InGaZnO4 with an amorphous structure, Zn atom (bonded to 4 O; 3.18 Å from the defect) at an O vacancy holding two H (charge 0; as two H on metals; the missing O was bonded to 3 In and 1 Ga; nearest metals Ga at 1.7 Å, In at 2.1 Å, In at 2.3 Å, In at 2.6 Å and Zn at 3.4 Å); HSE06 on r²SCAN geometries (remark: such values missed their lab check; a learned potential made the glass); ⁶⁷Zn quadrupolar coupling constant C_Q: -16.3 MHz